{"compound": "Sc3O2N", "space_group": "Immm", "method": "r2SCAN", "resistivity × MFP, worst axis [×10⁻¹⁶ Ω m²]": 12.6}
{"compound": "Ag2Mg3Y", "space_group": "P63/mmc", "method": "r2SCAN", "unscreened free-carrier plasma energy ħω_p [eV]": 4.43, "minimum Drude plasma frequency over polarization directions [eV]": 4.21, "energy of the lowest plasmon mode [eV]": 11.25, "−Re(ε)/Im(ε) at a wavelength of 633 nm": 0.89, "solar absorptance at zero transmittance [%]": 31, "luminous transmittance T_lum for a 10 nm thin film [%]": 34}
{"compound": "Zn3Pd2Nb", "space_group": "P4/mmm", "method": "r2SCAN", "elastic shear modulus [GPa]": 56.5, "modulus of elasticity [GPa]": 152, "ν": 0.34, "mass density [g/cm³]": 9.52, "B [GPa]": 158, "elastic anisotropy index Aᵁ": 2.4}
{"compound": "GaZn2La2", "space_group": "Cmmm", "method": "r2SCAN", "unscreened plasma frequency [eV]": 3.98, "square root of the mean-square Fermi velocity [×10⁵ m/s]": 3.99, "ρλ [×10⁻¹⁶ Ω m²]": 13.6, "smallest intraband plasma frequency [eV]": 3.43, "maximum Drude plasma frequency [eV]": 4.76, "resistivity scaling figure of merit ρλ for the best axis [×10⁻¹⁶ Ω m²]": 9.29}